DFT results

| formula | symmetry | system | method | remark | relaxed work of separation W_sep in the 1×1 surface cell (both surfaces combined) [J m-2] | ideal work of separation W_sep to create two unrelaxed surfaces [J m-2] | σ_max of the rigid traction–separation curve [GPa] | opening δ at σ_max [angstrom] | unrelaxed cleavage energy per broken bond [eV] |
|---|---|---|---|---|---|---|---|---|---|
| TiN | #225 | decohesion between adjacent (210) planes, titanium and nitrogen in the top layer of each fracture surface, split between planes spaced 0.95 Å apart | r2SCAN | not checked against measurements; r2SCAN probably overstates the clean faces' magnetism | 4.53 | 5.61 | 41.0 | 0.49 | 1.17 |